Simulation summary

| crystal | symmetry | lab value | functional | result |
|---|---|---|---|---|
| AcH3 | #225 | - | optB86b-vdW | density ρ 7.90 g/cc; energy relative to competing phases -47 meV atom⁻¹ |
| Mn4RuGe3 | #162 | - | r²SCAN | density ρ 7.72 g/cc; energy relative to competing phases 4 meV atom⁻¹; cohesive energy 4.09 eV/atom; total density of states (TDOS) at EF 0.42 per eV per atom |
| ZnGa | #63 | - | r²SCAN | density ρ 7.01 g/cc; energy relative to competing phases 50 meV atom⁻¹; cohesive energy 2.11 eV/atom; total density of states (TDOS) at EF 0.27 per eV per atom |
| Nb2Ru3Ge2 | R3m | - | r²SCAN | density ρ 9.49 g/cc; energy relative to competing phases -41 meV atom⁻¹; cohesive energy 6.11 eV/atom |
| HoFe3(BO3)4 | R32 | - | r2SCAN+U | density ρ 4.74 g/cc; energy relative to competing phases 22 meV atom⁻¹ |
| Ga2GeO5 | #62 | Ga2GeO5 (Pnnm): density = 4.98 g/cm³ | r²SCAN | density ρ 5.10 g/cc; energy relative to competing phases 33 meV atom⁻¹; cohesive energy 4.92 eV/atom |
| SrCu4In2 | #140 | - | r²SCAN | density ρ 7.31 g/cc; energy relative to competing phases 79 meV atom⁻¹; cohesive energy 3.35 eV/atom; total density of states (TDOS) at EF 0.45 per eV per atom |
| Hf6Ni16Ge7 | #225 | - | r²SCAN | density ρ 10.99 g/cc; energy relative to competing phases -33 meV atom⁻¹; cohesive energy 5.41 eV/atom; total density of states (TDOS) at EF 0.52 per eV per atom |
| Cd8Zn3IrTe12 | #1 | - | r2SCAN+rVV10 | density ρ 6.12 g/cc; cohesive energy 2.61 eV/atom |
| Ag3AsSe3 | #161 | - | r2SCAN+rVV10 | density ρ 6.57 g/cc; energy relative to competing phases 21 meV atom⁻¹; cohesive energy 3.07 eV/atom |
| K2ZnI4 | #11 | - | r²SCAN | density ρ 3.67 g/cc; energy relative to competing phases -9 meV atom⁻¹; cohesive energy 2.46 eV/atom |
| CaAs | #189 | - | r2SCAN+rVV10 | density ρ 3.67 g/cc; energy relative to competing phases -35 meV atom⁻¹; cohesive energy 3.93 eV/atom |
| HgZn2Se3 | #9 | - | r2SCAN+rVV10 | density ρ 6.44 g/cc; energy relative to competing phases 15 meV atom⁻¹; cohesive energy 2.64 eV/atom |
| Li3NiMn3O8 | P-1 | - | r2SCAN+U | density ρ 4.40 g/cc; energy relative to competing phases 41 meV atom⁻¹ |
| Zr2SiAsTe2 | #115 | - | optB86b-vdW | density ρ 6.51 g/cc; energy relative to competing phases 6 meV atom⁻¹; total density of states (TDOS) at EF 0.26 per eV per atom |
| HfPd5Ge | P4/mmm | - | r²SCAN | density ρ 11.61 g/cc; energy relative to competing phases -13 meV atom⁻¹; cohesive energy 5.13 eV/atom; total density of states (TDOS) at EF 0.20 per eV per atom |
| beta-HfNCl | - | - | r2SCAN+D4 | density ρ 7.35 g/cc; energy relative to competing phases -158 meV atom⁻¹ |
| Li4CrO5 | #2 | - | r2SCAN+rVV10 | density ρ 3.24 g/cc; energy relative to competing phases 25 meV atom⁻¹; cohesive energy 4.53 eV/atom |
| Zr3Cu4Si4 | #71 | - | r²SCAN | density ρ 6.51 g/cc; energy relative to competing phases -6 meV atom⁻¹; cohesive energy 5.29 eV/atom; total density of states (TDOS) at EF 0.43 per eV per atom |
| Sr4AlTaO8 | #65 | - | r²SCAN | density ρ 6.02 g/cc; energy relative to competing phases -6 meV atom⁻¹; cohesive energy 6.23 eV/atom |
| MgCoNi | #38 | - | r²SCAN | density ρ 6.02 g/cc; energy relative to competing phases 36 meV atom⁻¹; cohesive energy 3.76 eV/atom; total density of states (TDOS) at EF 0.63 per eV per atom |
| AgBiOTe | #129 | - | r²SCAN | density ρ 9.00 g/cc; cohesive energy 3.19 eV/atom |
| Cd3Zn2TeSe4 | #8 | - | r2SCAN+rVV10 | density ρ 5.60 g/cc; energy relative to competing phases 23 meV atom⁻¹; cohesive energy 2.77 eV/atom |
| LaNi2Al3 | #63 | - | r²SCAN | density ρ 5.54 g/cc; energy relative to competing phases -22 meV atom⁻¹; cohesive energy 4.66 eV/atom; total density of states (TDOS) at EF 0.42 per eV per atom |